Simulation summary

[rev-vdW-DF2] splitting of adsorbed O2 into 2 adsorbed oxygen atoms on the rhodium (111) surface bearing 1.9 acetylacetonate groups per square nanometer, 1.57 nm² cell, acac: acetylacetonate (remark: this method missed its lab check on clean surfaces' barriers; the clean surface's value is doubtful; the clean surface's cell may differ in width): energy of the transition state less that on the clean surface, both relative to the gas = -0.11 eV
[r²SCAN+rVV10//rev-vdW-DF2] H abstraction from H2O* forming OH* and H* on Ru(10-15) functionalized with 1.8 acac per nm², 1.69 nm² cell, acac: acetylacetonate (remark: the same calculation in rev-vdW-DF2 missed its lab check on clean surfaces' barriers; the barrier may be far too high, as the path may not begin at the reactant's lowest pose; the clean surface's cell may differ in width): energy of the transition state less that on the clean surface, both relative to the gas = 0.34 eV
[rev-vdW-DF2] reaction MoCp(CO)2(NO)* → MoCp(CO)(NO)* + CO* on Mo(110) precovered with 1.1 (Cp) per nm², A = 1.75 nm² (remark: this method missed its lab check on clean surfaces' barriers; the barrier may be too high, as the path starts above the reactants' lowest state; the clean surface's value is doubtful): energy of the transition state less that on the clean surface, both relative to the gas = 0.11 eV